Computed values

HISS gives an O vacancy near the interface of amorphous Al2O3 on amorphous InGa3Zn2O8 (2.3 Å into the amorphous InGa3Zn2O8 from interface 2, total charge +2, reaction: H in the O vacancy + H on a nearby anion → the vacancy + H2) (remark: one path at one site in one model; the H2 is bound to the site; may include a change elsewhere in the stack; the end is hardly a minimum; the reactants have a lower arrangement; not checked against measurements) a total-energy change from initial to final state of 1.51 eV.
r2SCAN meta-GGA predicts that near-interface regular In–O bond, a-Al2O3 on a-InGaZnO4 (3.3 Å into the amorphous InGaZnO4 from interface 2, total charge 0, reaction: In-O + HF → In-F + H-O) (remark: one path at one site in one model; the start was held apart, and is no minimum; the start is hardly a minimum; the path dips below its start; not checked against measurements) has a total-energy change from initial to final state of -0.74 eV.
r2SCAN meta-GGA gives a regular Ga-O bond near the interface of amorphous Al2O3 on amorphous In3GaZn2O8 (0.4 Å into the amorphous Al2O3 from interface 1, total charge 0, reaction: Ga-O + NH3 → Ga-NH2 + H-O) (remark: one path at one site in one model; the products have a lower arrangement; not checked against measurements) a total-energy change from initial to final state of 1.50 eV.
r2SCAN meta-GGA gives O-vacancy defect near the interface between Si4O5N2 and Si(001) (0.8 Å into the amorphous Si4O5N2 from interface 1, total charge 0, reaction: among the atoms of Si-Si + H2, a step that breaks H-H and forms Si-H and Si-H) (remark: one path at one site in one model; not checked against measurements) a total-energy change from initial to final state of -2.08 eV.
r2SCAN+rVV10 predicts that an unsaturated bond on a Ga atom bonded to three N atoms, close to the interface of SiO2 on the polar faces of GaN (0.7 Å into the GaN from interface 1, the Ga face, (0001), of GaN against SiO2, total charge 0, reaction: Ga• + H2O → Ga-OH + H) (remark: one path at one site in one model; the released atom ends up bonded, not free; the end is hardly a minimum; the end differs between HSE06 and r2SCAN; not checked against measurements) has a total-energy change from initial to final state of 1.65 eV.
r2SCAN+rVV10 gives a C dangling bond back-bonded to three Si atoms near the interface of SiO2 on the polar faces of 4H-SiC (model 4) (0.8 Å into the 4H-SiC from interface 2, the C face, (000-1), of 4H-SiC against SiO2, total charge 0, reaction: C• + H2 → C-H + H) (remark: one path at one site in one model; the reactants have a lower arrangement; the products have a lower arrangement; the same calculation in HSE06 missed its lab check) a total-energy change from initial to final state of -0.34 eV.
HISS predicts that an N vacancy near the interface of Si3N4 on the polar faces of GaN (3.3 Å into the GaN from interface 2, the N face, (000-1), of GaN against Si3N4, total charge +2, reaction: H in the N vacancy → the vacancy + H on a nearby anion) (remark: one path at one site in one model; not checked against measurements) has a total-energy change from initial to final state of -0.50 eV.
HISS predicts that a Si dangling bond (backed by three Si, a centre of the Pb family) near the interface of Si(110)/SiO2 interface (0.9 Å into the Si from interface 1, total charge 0, reaction: Si• + NH3 → Si-NH2 + H) (remark: one path at one site in one model; the released atom ends up bonded, not free; an end point may not be fully relaxed; the path dips below its start; not checked against measurements) has a total-energy change from initial to final state of 0.21 eV.
HISS predicts that threefold-coordinated Ge atom bonded to two Ge and one O, close to the Al2O3/Ge(001) interface (0.3 Å into the Ge from interface 2, the lower (001) face of Ge against Al2O3, total charge 0, reaction: Ge• + H2 → Ge-H + H) (remark: one path at one site in one model; the released atom ends up bonded, not free; an end point may not be fully relaxed; the path dips below its start; not checked against measurements) has a total-energy change from initial to final state of 0.14 eV.
RPBE gives an O vacancy near the interface of monoclinic HfO2(001) on amorphous SiO2 (2.2 Å into the amorphous SiO2 from interface 1, total charge 0, reaction: among the atoms of Si-Si + a free H atom, a step that breaks Si-Si and Si-O and forms Si-H) (remark: one path at one site in one model; the start is hardly a minimum; not checked against measurements) a total-energy change from initial to final state of -1.10 eV.
HSE06 hybrid DFT gives an As dangling bond (backed by one Al, one Ga and one In) near the interface of Al2O3 on As-terminated In0.5Ga0.5As(001) (1.0 Å into the In0.5Ga0.5As from interface 2, the lower As-terminated (001) face of In0.5Ga0.5As against Al2O3, total charge +1, reaction: As-H + H in a bond of the channel → bare As + H2) (remark: one path at one site in one model; the bonds that change differ from those named; not checked against measurements) a total-energy change from initial to final state of 1.33 eV.
r2SCAN meta-GGA gives an O vacancy near the interface of amorphous HfO2 on amorphous InGaZnO4 (5.6 Å into the amorphous HfO2 from interface 2, total charge +2, reaction: H in the O vacancy + H on a nearby anion → the vacancy + H2) (remark: one path at one site in one model; the H2 is bound to the site; an end point may not be fully relaxed; may include a change elsewhere in the stack; the path dips below its end; the reactants have a lower arrangement; not checked against measurements) a total-energy change from initial to final state of -0.62 eV.
HISS gives nitrogen vacancy (V_N) in the vicinity of the Al2O3/GaN(0001) interface (1.5 Å into the GaN from interface 1, the Ga face, (0001), of GaN against Al2O3, total charge +2, reaction: H in the N vacancy → the vacancy + H on a nearby anion) (remark: one path at one site in one model; not checked against measurements) a total-energy change from initial to final state of 0.21 eV.
HISS gives O-vacancy defect near the interface of an amorphous SiO2 film on amorphous InGaZnO4 (1.2 Å into the amorphous InGaZnO4 from interface 2, total charge +2, reaction: H in the O vacancy + H on a nearby anion → the vacancy + H2) (remark: one path at one site in one model; the bonds that change differ from those named; an end point may not be fully relaxed; may include a change elsewhere in the stack; the path dips below its end; the reactants have a lower arrangement; not checked against measurements) a total-energy change from initial to final state of 0.16 eV.
RPBE predicts that a near-interface Si dangling bond backed by three C, Al2O3 on 4H-SiC(0001) (0.8 Å into the 4H-SiC from interface 1, the Si face, (0001), of 4H-SiC against Al2O3, total charge 0, reaction: Si• + H2O → Si-OH + H) (remark: one path at one site in one model; an end point may not be fully relaxed; the path dips below its end; not checked against measurements) has a total-energy change from initial to final state of -0.24 eV.
HSE06 hybrid DFT predicts that a Ge dangling bond back-bonded to three Ge atoms near the GeO2/Ge(001) interface (1.5 Å into the Ge from interface 2, total charge 0, reaction: Ge• + H2O → Ge-OH + H) (remark: one path at one site in one model; the released atom ends up bonded, not free; an end point may not be fully relaxed; the path dips below its end; not checked against measurements) has a total-energy change from initial to final state of 1.05 eV.
RPBE gives an Al dangling bond (backed by three N) near the interface of Si3N4 on the polar faces of Al0.25Ga0.75N (0.7 Å into the Al0.25Ga0.75N from interface 1, the metal face, (0001), of Al0.25Ga0.75N against Si3N4, total charge 0, reaction: Al-H + H′2 → Al-H′ + HH′) (remark: one path at one site in one model; not checked against measurements) a total-energy change from initial to final state of 0.00 eV.
r2SCAN meta-GGA predicts that a Si dangling bond back-bonded to three Si atoms near the Al2O3/Si(001) interface (0.9 Å into the Si from interface 1, the upper (001) face of Si against Al2O3, total charge 0, reaction: Si-H + H′2 → Si-H′ + HH′) (remark: one path at one site in one model; the same calculation in HSE06 missed its lab check) has a total-energy change from initial to final state of 0.00 eV.
r2SCAN+rVV10 predicts that an oxygen vacancy close to the interface between amorphous SiO2 and (-201) β-Ga2O3 (1.0 Å into the β-Ga2O3 from interface 1, total charge 0, reaction: the O vacancy + H2 → 2 H on its cations) (remark: one path at one site in one model; a lower spin state wasn't relaxed; not checked against measurements) has a total-energy change from initial to final state of -3.46 eV.
RPBE gives a Si dangling bond (backed by two Si and one O) near the interface of HfO2/SiO2 on Si(001) (0.5 Å into the Si from interface 4, the lower (001) face of Si against SiO2, total charge 0, reaction: Si-H → bare Si + H on a nearby anion) (remark: one path at one site in one model; the end is hardly a minimum; the products have a lower arrangement; the same calculation in HSE06 missed its lab check) a total-energy change from initial to final state of 2.34 eV.